With PBEsol on HSE06 geometries, we obtain for a regular Si-Si bond with added NH (charge 0; 0.8 Å into the Si from the interface; nearest its centre are N at 0.0 Å, H at 1.0 Å and Si at 1.7 Å) in a stack of crystalline Si(001) with a nitrided SiO$_{2}$ overlayer (remark: atoms' shifts narrowly missed their lab check; one small model of the interface) an initial-state Si 2p binding-energy shift caused by the defect (one atom 4.0 Å from the defect's centre) of 0.03 eV, an initial-state O 1s binding-energy shift caused by the defect (one atom 4.0 Å from the defect's centre) of 0.05 eV, an initial-state N 1s binding-energy shift caused by the defect (one atom 4.2 Å from the defect's centre) of 0.01 eV, an initial-state Si 2p binding-energy shift caused by the defect (one atom 4.2 Å from the defect's centre) of 0.01 eV and an initial-state O 1s binding-energy shift caused by the defect (one atom 4.2 Å from the defect's centre) of -0.02 eV. Calculations on an In atom (bonded to 6 O at 2.09 to 2.52 Å) in non-crystalline In–Ga–Zn oxide with [In]:[Ga]:[Zn] = 1:1:4 (defect-free, quenched sample 6) with r2SCAN (remark: such values missed their lab check, which had only other elements; a learned potential made the glass; the sign means little, as η is near 1) yield a quadrupole coupling C_Q of ¹¹⁵In of 251 MHz and a field-gradient asymmetry η of 0.91. Calculations on the second transition state in the aqueous oxidation of the Ge-H bond of Ge(SiH3)(OH)2-H (a cluster model of SiGe) by H2O2 (3 further explicit waters, etchant at 1 mol/L, multistep oxidation; at this point: H-O forms, Ge-H breaks and O-O breaks) with ωB97M-V/SMD//B3LYP-D4 yield a Ge-H Wiberg bond order (bond to the leaving group) of 0.66, an intrinsic atomic orbital charge on the central Ge of 1.07 e and an intrinsic atomic orbital charge on the leaving H of -0.06 e. With r2SCAN, we obtain for defect complex V_O + 2 H near the heterointerface of an amorphous Al$_{2}$O$_{3}$ film on amorphous SiO$_{2}$ (1.7 Å into the amorphous SiO2 from interface 1) (remark: one site in one model; the same calculation in HSE06 missed its lab check) a transition level above valence band of amorphous Al2O3 (+2/0) of 2.79 eV. Calculations on the (10-11) face of ruthenium with one phosphorus atom incorporated substitutionally in its first atomic layer with r2SCAN+rVV10 on rescaled rev-vdW-DF2 geometries (remark: the same calculation in rev-vdW-DF2 missed its lab check on pure metals) yield a substitution energy (P taken from gaseous PH3 minus 3/2 H2, Ru returned to solid Ru) of -2.14 eV and a segregation energy (from the like site 4.4 Å deep, negative if this site is favored) of -2.49 eV. Calculations on Sc$_\text{Si}$ in NiSi$_{2}$ in Fm-3m, cubic with r2SCAN (remark: not checked against measurements) yield a solution energy (against bulk Sc and bulk Si) of -0.68 eV. With r2SCAN, we obtain for a nearest-neighbor W$_\text{Hf}$–H$_\text{i}$ pair in HfZrO$_{4}$ in Pc, monoclinic (polar orthorhombic phase, Hf and Zr in alternate (001) planes, charge -1, C1 symmetry, local vibrational mode: the highest of 3, mainly a stretch of W-H) a harmonic wavenumber of 1910 cm-1 and a harmonic wavenumber (D in place of the defect's H) of 1357 cm-1. Calculations on Al-site C at a c-type TSD in AlN in P6$_{3}$mc, hexagonal (Burgers vector [0001], line along [0001], lowest core structure found, one defect per 10.0 Å of line) with r2SCAN (remark: not checked against measurements) yield a transition level above the bulk valence band (+1/-1, at the core) of 2.69 eV, a transition level above the bulk valence band (+1/0, in the bulk) of 3.25 eV and a transition level above the bulk valence band (0/-1, in the bulk) of 3.44 eV. With RPBE//r2SCAN+rVV10, we obtain for the reaction Al-N-H* + SiH2I2 → Al-N-SiH2I* + HI (next cycle's ligand exchange; following N-H* + AlMe3 → N-AlMe2* + CH4 and then N-AlMe2* + NH3 → N-AlMe(NH2)* + CH4 and then N-AlMe(NH2)* + NH3 → N-Al(NH2)2* + CH4; the grafted Al is bonded to one N and two NH2 of the surface) on β-Si3N4(0001) with 6.0 NH2 and 6.0 NH per nm² (1.50 nm² cell) (remark: r2SCAN+rVV10 missed its lab check on barriers; a barrierless path may exist; a higher saddle may lie on the way; the saddle covers only a later part of the step; the saddle covers only part of the step) a reverse barrier (from the adsorbed products) of 0.44 eV. Calculations on the third intermediate in the aqueous cleavage of the Si-Si bond of SiH2(SiH3)-SiH3 (a cluster model of silicon) by HF2⁻ (6 further explicit waters, etchant at 1 mol/L, associative path; at this point: with the bond broken and a new group on the center) with ωB97M-V/SMD//B3LYP-D4 yield an intrinsic atomic orbital charge on the central Si of 0.95 e and an intrinsic atomic orbital charge on the leaving Si of -0.27 e. Calculations on an O atom (bonded to 4 Zn; 2.87 Å from the defect) at an O vacancy holding two H (charge 0; as two H on metals; the missing O was bonded to 1 In, 1 Ga and 2 Zn; nearest metals In at 2.1 Å, Zn at 2.1 Å, Zn at 2.1 Å, Ga at 2.5 Å and Zn at 3.4 Å) in non-crystalline In–Ga–Zn oxide with [In]:[Ga]:[Zn] = 1:1:2 with HSE06 on r2SCAN geometries (remark: such values missed their lab check; a learned potential made the glass) yield a quadrupole coupling C_Q of ¹⁷O of 2.34 MHz. Calculations on the 12 Ga atoms in amorphous In-Ga-Zn oxide (In:Ga:Zn = 2:1:3) (defect-free, quenched sample 3) with r2SCAN (remark: not checked against measurements; a learned potential made the glass) yield a standard deviation over atoms of the initial-state Ga 1s shift of 0.23 eV, a lowest initial-state Ga 1s binding-energy shift (relative to their mean) of -0.52 eV and a highest initial-state Ga 1s binding-energy shift (relative to their mean) of 0.28 eV. Calculations on a surface O atom (bonded to Ir, and to C and Ir of the adsorbate; 0.8 Å above the adsorbate-free surface's top heavy atom) beside intact adsorbed (1,3-cyclohexadiene)(methylcyclopentadienyl)iridium on Ir(111)-(2×2)-O (θ = 1/4, fcc sites) (coverage 0.98 per nm²) with PBEsol ΔSCF on r2SCAN+rVV10 geometries (remark: its lab check passed, but had no case like this; partly dissociated, with a bond stretched by over 18%; a bond of the surface opens) yield a core-level O 1s binding energy (from the Fermi level, calibrated to one measured line) of 530.91 eV. With r2SCAN+rVV10, we obtain for a neutral S atom on Si's site in clean Si(001)-2×1 with its top two layers of Ge (2.36 nm² cell) (remark: this method missed its lab check; includes a rearrangement of the surface; may include the trapping of the dopant's carrier; the dopant has lost some of that site's bonds) a segregation energy from the ninth atomic layer to the sixth atomic layer (negative if favourable) of -0.17 eV. With transition-state theory on HSE06-D3(BJ)//r2SCAN+rVV10, we obtain for the etch step H(g) → H (on the site's neighbour Si), with the surface's Si-Si parted (the first reaction of H• near the Ge-Si back bond of (*Ge)(*Si)(*SiCl)GeCl) on Si$_{0.5}$Ge$_{0.5}$(100)(2×1) with two Cl per dimer (one on each atom) (near the site: one Si that starts bonded to Si at 2.35, Si at 2.37, Si at 2.38 and Ge at 2.41 Å, 1.22 nm² cell) (remark: this method missed its lab check on barriers; another bond may react more easily; one random arrangement of the alloy; semilocal DFT tends to lower or remove radicals' barriers; the saddle may be that of another motion) a log10 of the rate of crossing the barrier in s⁻¹ (from the gas at 1 Torr, per free site, 25 °C) of 4.1, a log10 of the rate of crossing the barrier in s⁻¹ (from the gas at 1 Torr, per free site, 250 °C) of 4.6 and a log10 of the rate of crossing the barrier in s⁻¹ (from the gas at 1 Torr, per free site, 600 °C) of 4.9. Calculations on the reaction NH3* → NH2* + H* on Rh(211) precovered with 9.4 NH per nm² (1.07 nm² cell) with r2SCAN+rVV10//rev-vdW-DF2 (remark: the same calculation in rev-vdW-DF2 missed its lab check on clean surfaces' barriers; the slab's lower magnetic state isn't used) yield an activation barrier from the adsorbed reactant of 1.20 eV, a reverse activation barrier from the separately adsorbed products of 1.40 eV and an energy of the transition state relative to the gas-phase reactant of 0.64 eV. With harmonic transition-state theory on rev-vdW-DF2, we obtain for the decomposition of CH$_{2}$CHCH$_{2}$* to CH$_{2}$CHCH* + H* over Al/Rh-terminated RhAl(110) in the presence of coadsorbed AlCl (5.9 nm⁻²) (1.01 nm² cell) (remark: this method missed its lab check on clean surfaces' barriers; an adsorbed state may be short-lived; a lower path, on which other bonds change too, may exist; only an estimate, as no saddle converged) a log10 of the forward rate constant in s⁻¹ (200 °C) of -1.4, a log10 of the forward rate constant in s⁻¹ (300 °C) of 1.3, a log10 of the forward rate constant in s⁻¹ (400 °C) of 3.1 and a log10 of the backward rate constant in s⁻¹ (300 °C, per site at unit coverages) of 9.7. Calculations on (001) cleavage of Rh$_{2}$Si in Pnma, orthorhombic (Co2Si-type structure, axes b < a < c, cut between atomic planes 0.80 Å apart, with Rh outermost on both sides) with PBEsol on rescaled r2SCAN geometries (remark: not checked against measurements; may be of another magnetic state) yield a relaxed work of separation (both faces together, in the 1×1 cell) of 5.04 J/m², a rigid work of separation (both faces together, unrelaxed) of 5.24 J/m² and a peak traction (in rigid separation, estimated at r2SCAN's peak opening) of 32.0 GPa. Calculations on a nearest-neighbor Ga$_\text{Al}$–La$_\text{Al}$ pair in α-Al$_{2}$O$_{3}$ (charge -1, spin 1/2, about C1 symmetry, nucleus: O with 3 Al at 1.82 to 1.94 Å, 1 Ga at 2.13 Å and 1 La at 2.80 Å, 2.13 Å from the atom with the most spin) with HSE06 (remark: this charge is never the stable one) yield an isotropic ¹⁷O hyperfine coupling a of -180 MHz, an axial ¹⁷O hyperfine coupling b (A∥ = a + 2b) of -17.2 MHz, a quadrupole coupling eQVzz/h of ¹⁷O of 2.37 MHz, a field-gradient asymmetry η of 0.37, a net spin on the atom (in its Voronoi cell) of 0.121 electrons and a net s spin on the atom (in its PAW sphere) of 0.019 electrons. With r2SCAN, we obtain for V_O near the SiO$_{2}$/relaxed Si$_{0.25}$Ge$_{0.75}$(001) interface (2.9 Å into the amorphous SiO2 from interface 2, at a site bonded to 2 Si) (remark: one site in one model; one charge is only metastable; the same calculation in HSE06 missed its lab check) a transition level above valence band of Si0.25Ge0.75 (+2/+1) of -0.59 eV, a transition level above valence band of Si0.25Ge0.75 (+2/0) of -1.90 eV and a transition level above valence band of Si0.25Ge0.75 (+1/0) of -3.20 eV. Calculations on an H atom (neighbours Zn at 1.68 Å (which has 3 O), Zn at 1.82 Å (3 O), In at 2.25 Å (5 O); nearest O at 2.55 and 2.75 Å) at an O vacancy holding one H (charge +1; as H on metal; the missing O was bonded to 2 In and 2 Zn; nearest metals Zn at 1.9 Å, Zn at 1.9 Å, In at 2.1 Å, In at 2.5 Å and Zn at 3.7 Å) in non-crystalline In–Ga–Zn oxide with [In]:[Ga]:[Zn] = 3:1:1 with LAK on r2SCAN geometries (remark: such values missed their lab check, which had only other elements; a learned potential made the glass) yield a quadrupole coupling C_Q of ²H of 0.051 MHz and a field-gradient asymmetry η of 0.67. With r2SCAN on HSE06 geometries, we obtain for C on Si's site next to vanadium (V, which isn't a vacancy) on Si's site in 4H-SiC in P63mc (4H polytype, charge -1, spin 1, on the quasi-cubic site of Si and the quasi-cubic site of Si, about C1 symmetry, nucleus: V with 4 C at 2.01 to 2.05 Å, part of the defect and with the most spin) (remark: transition-metal guests' couplings missed their lab check; the orbital term is left out, and may be large) an isotropic ⁵¹V hyperfine coupling a of -15.3 MHz and an axial ⁵¹V hyperfine coupling b (A∥ = a + 2b) of 6.55 MHz. With r2SCAN, we obtain for an In atom (bonded to 5 O; 3.73 Å from the defect) at interstitial H (charge +1; as a hydroxyl; nearest metals Zn at 2.4 Å, Zn at 2.4 Å, Zn at 2.7 Å, In at 2.8 Å and Ga at 2.9 Å) in underdense amorphous InGaZnO$_{4}$ of density 5.24 g/cm³ (remark: not checked against measurements; a learned potential made the glass; includes a lasting rearrangement of the glass; without the cell's charged background, about 0.2 eV higher per unit of positive charge; with the core hole its sign may differ) an initial-state In 1s binding-energy shift (relative to its element's mean in the defect-free film) of 0.23 eV and an initial-state In 1s binding-energy shift (relative to the same atom without the defect) of 0.16 eV. With r2SCAN+rVV10//rev-vdW-DF2, we obtain for Mo(CH3C(CH2)(CH3)N)((CH3)3CN)(N(CH3)2)2 adsorbed on Si-terminated Mo5Si3(110) (remark: the same calculation in rev-vdW-DF2 missed its lab check) a formation energy (against Mo(s), CH4(g), NH3(g) and H2(g)) of 9.54 eV.